Calculated properties

We ran RPBE on Sc at the Σ7 [0001] symmetric tilt grain boundary with (21-30) boundary plane in hcp Ru (1.64 solute atoms per nm²) (remark: the same calculation in r2SCAN missed its lab check) and found that its E_seg at the most stable site (reference: most stable site in bulk Ru, negative = bound) is -1.97 eV.